With r2SCAN meta-GGA, we obtain for CuIO6Tl (space group P312) a DOS at E_F with SOC of 0.17 per eV per atom. Calculations on InSb2Ti5 (space group I4/mcm) with r2SCAN meta-GGA yield a DOS at E_F with SOC of 0.69 per eV per atom. With r2SCAN meta-GGA, we obtain for AgPdIrO4 (space group Imma) a DOS at E_F with SOC of 0.33 per eV per atom. With r2SCAN+rVV10, we obtain for AuBa2P3 (space group Fmmm) a DOS at E_F with SOC of 0.34 per eV per atom. With r2SCAN meta-GGA, we obtain for Au3C3Nb2Ta4 (space group C2/c) a DOS at E_F with SOC of 0.51 per eV per atom. With r2SCAN meta-GGA, we obtain for AlCuHf (space group Imma) a DOS at E_F with SOC of 0.55 per eV per atom and a cohesive energy E_c including the spin-orbit interaction of 4.91 eV per atom. With r2SCAN+rVV10, we obtain for K2MnSb2Se6 (space group C2/m) a DOS at E_F with SOC of 0.46 per eV per atom. With r2SCAN meta-GGA, we obtain for IrMnY (space group Imma) a DOS at E_F with SOC of 0.62 per eV per atom and a cohesive energy E_c including the spin-orbit interaction of 5.24 eV per atom. Calculations on LaSn (space group Cmcm) with r2SCAN meta-GGA yield a DOS at E_F with SOC of 0.73 per eV per atom. With r2SCAN meta-GGA, we obtain for InNb6Ta (space group Pm-3) a DOS at E_F with SOC of 0.73 per eV per atom. With r2SCAN meta-GGA, we obtain for VRh2Pt3 (space group Fddd) a DOS at E_F with SOC of 1.03 per eV per atom and a cohesive energy E_c including the spin-orbit interaction of 5.43 eV per atom. With r2SCAN+rVV10, we obtain for Pd5RhTe12 (space group C2/m) a DOS at E_F with SOC of 0.39 per eV per atom. With r2SCAN meta-GGA, we obtain for BaSrCu3CmO7 (space group Pmm2) a DOS at E_F with SOC of 0.28 per eV per atom. With r2SCAN meta-GGA, we obtain for BiRhY (space group P-62m) a DOS at E_F with SOC of 0.48 per eV per atom. With r2SCAN meta-GGA, we obtain for IrMg6Pd5 (space group Cmmm) a DOS at E_F with SOC of 0.30 per eV per atom. Calculations on Ir3Si2Zr (space group C2/m) with r2SCAN meta-GGA yield a DOS at E_F with SOC of 0.46 per eV per atom and a cohesive energy E_c including the spin-orbit interaction of 6.57 eV per atom. With r2SCAN meta-GGA, we obtain for PtRh5Y6 (space group Cmmm) a DOS at E_F with SOC of 0.47 per eV per atom and a cohesive energy E_c including the spin-orbit interaction of 5.59 eV per atom. Calculations on As4SbSn3 (space group Cmmm) with r2SCAN meta-GGA yield a DOS at E_F with SOC of 0.38 per eV per atom. Calculations on GaIr2Ni8 (space group C2/m) with r2SCAN meta-GGA yield a DOS at E_F with SOC of 1.06 per eV per atom. With r2SCAN meta-GGA, we obtain for BaHg (space group Pm-3m) a DOS at E_F with SOC of 0.65 per eV per atom. With r2SCAN meta-GGA, we obtain for ErTlZn (space group P63/mmc) a DOS at E_F with SOC of 0.47 per eV per atom. Calculations on AmFr2I6In (space group Fm-3m) with r2SCAN+rVV10 yield a DOS at E_F with SOC of 0.54 per eV per atom. With r2SCAN meta-GGA, we obtain for PPdSn (space group P21/c) a DOS at E_F with SOC of 0.14 per eV per atom. Calculations on C3Nb4Sc2Sn3 (space group C2/c) with r2SCAN meta-GGA yield a DOS at E_F with SOC of 0.44 per eV per atom. With r2SCAN meta-GGA, we obtain for GaMgPtTi (space group F-43m) a DOS at E_F with SOC of 0.45 per eV per atom. Calculations on Am2Cl8Cs (space group C2/m) with r2SCAN+rVV10 yield a DOS at E_F with SOC of 0.83 per eV per atom. With r2SCAN meta-GGA, we obtain for Mn4PbS8 (space group R-3m) a DOS at E_F with SOC of 0.43 per eV per atom. Calculations on Ag2Li3NpS6 (space group C2/m) with r2SCAN meta-GGA yield a DOS at E_F with SOC of 0.27 per eV per atom. Calculations on Hf2GaAs3 (space group P-4m2) with r2SCAN meta-GGA yield a DOS at E_F with SOC of 0.28 per eV per atom. Calculations on La2Ni3Sb4Zn (space group P-4m2) with r2SCAN meta-GGA yield a DOS at E_F with SOC of 0.38 per eV per atom. Calculations on Au2CLa6Pd (space group P21/c) with r2SCAN meta-GGA yield a DOS at E_F with SOC of 0.94 per eV per atom. With r2SCAN meta-GGA, we obtain for VPd2Pt (space group P4/mmm) a DOS at E_F with SOC of 0.91 per eV per atom.